First-principles data

1. LiAgF2 (Cm), -2.4% uniaxial strain along [100], other dimensions held: PBEsol strain energy Es 3.166 meV atom⁻¹, uniaxial normal stress (compression negative) -2.909 GPa
2. cubic SrTiO3 (Pm-3m), +1.5% uniaxial strain along [001]: PBEsol+U strain energy Es 2.287 meV atom⁻¹, uniaxial normal stress (compression negative) 4.282 GPa
3. C3NbTaTi (P3m1), +2.25% biaxial strain in (10-10), no Poisson relaxation: MACE-MPA-0 (machine-learned potential) strain energy Es 24.71 meV atom⁻¹, direction-averaged in-plane stress σip (positive for tension) 15.20 GPa
4. molybdenum(IV) telluride, freestanding sheet, uniaxial strain of -0.75% in the sheet plane, transverse to the shortest primitive vector: LDA strain energy Es 0.309 meV atom⁻¹, σ2D (uniaxial, tensile positive) -0.677 N/m
5. A15 Ta3Au (Pm-3n), -0.75% biaxial strain in the (001) plane: PET-OMat-S (machine-learned potential) strain energy Es 2.198 meV atom⁻¹, direction-averaged in-plane stress σip (positive for tension) -2.701 GPa
6. alpha-tin(II) sulfide (Pnma), (100) plane strained biaxially by -1.2%: rVV10 strain energy Es 1.950 meV atom⁻¹, direction-averaged in-plane stress σip (positive for tension) -1.029 GPa
7. ordered Ta0.5Nb0.5C (R-3m), (0001) plane strained biaxially by +3%: PET-MAD-S 1.6 (machine-learned potential) strain energy Es 22.21 meV atom⁻¹, direction-averaged in-plane stress σip (positive for tension) 11.38 GPa
8. ordered CuTe0.5Se0.5 (P-6m2), (0001) plane strained biaxially by -3%: MACE-MPA-0 (machine-learned potential) (remark: doubtful: it relaxed to a cell whose proportions differ from the given one's by over 8%) strain energy Es 7.770 meV atom⁻¹, direction-averaged in-plane stress σip (positive for tension) -2.177 GPa